Computed values

1. Li$_8$HfO$_6$ [No. 148], ε$_{biax}$ = +3% in the (0001) plane, all other strains zero: GGA-PBEsol mean distance to the nearest neighbour 1.974 Å, shortest distance from Li to its first shell of neighbours 1.934 Å, longest distance from Li to its first shell of neighbours 2.674 Å
2. GeScBiTe$_4$ [No. 119], uniaxially strained by +3% along [001], zero transverse strain: r²SCAN mean distance to the nearest neighbour 2.986 Å, shortest distance from Sc to its first shell of neighbours 2.932 Å, longest distance from Sc to its first shell of neighbours 3.040 Å
3. Fe$_3$Co$_3$Pt$_2$ [No. 47], uniaxially strained by +2.25% along [100], zero transverse strain: GGA-PBEsol mean distance to the nearest neighbour 2.563 Å, shortest distance from Pt to its first shell of neighbours 2.574 Å, longest distance from Pt to its first shell of neighbours 2.616 Å
4. ScGaBN$_3$ [No. 164], same cell size and shape as ScAlBN$_3$: r²SCAN mean distance to the nearest neighbour 1.742 Å, mean distance from the Ga site to its 5 nearest neighbours 2.015 Å